[r²SCAN+rVV10] lithium uranium fluoride LiUF5 [I41/a, no. 88]: bulk modulus K = 87 GPa
[r²SCAN] Sc-Pt compound Sc3Pt2 [P-3m1, no. 164]: net magnetization = 0.0 μ_B/atom
[r²SCAN+rVV10] strontium bismuth bromide Sr3BiBr3 [Pm-3m, no. 221]: rigidity modulus = 18 GPa, Young's modulus (Y) = 45 GPa
[r²SCAN+U] tantalum vanadium oxide Ta2VO6 [P42/mnm, no. 136]: bulk modulus K = 206 GPa
[r²SCAN+rVV10] Li-Ba-Cd compound Li5Ba2Cd12 [R-3m, no. 166]: D_calc = 6.39 g cm⁻³, energy relative to competing phases = 20 meV atom⁻¹, cohesive energy (E_coh) = 1.76 eV/atom, electronic density of states at the Fermi level N(EF) = 0.53 per eV per atom
[r²SCAN+rVV10] sodium dysprosium selenide NaDySe2 [R-3m, no. 166]: bulk modulus K = 45 GPa
[G0W0 with spin-orbit coupling] Ba-Pd-Bi compound Ba3PdBi2 [Pnma, no. 62]: theoretical E_gap = 0.5 eV
[r²SCAN+U] orthorhombic terbium manganite (remark: 4f moments left out): net magnetization = 0.8 μ_B/atom
[r²SCAN] Ti5Sn2N3 [R-3m], dilute P solute: solution energy of P on the N site = -0.82 eV, solution energy of P on the N site at saturation = 1.57 eV, volume change per P atom substituting for N = 13.0 Å^3
[r²SCAN+rVV10] barium iridium oxide Ba4IrO6 [R-3c, no. 167], (02-21) facet: specific surface energy = 0.9 J m⁻²
[r²SCAN] indium tantalum oxide InTa7O19 [P-6c2, no. 188], (10-11) facet: specific surface energy = 1.2 J m⁻²
[r²SCAN+rVV10] scandium zirconium oxide Sc4ZrO [C2/c, no. 15], (001) facet: specific surface energy = 1.6 J m⁻²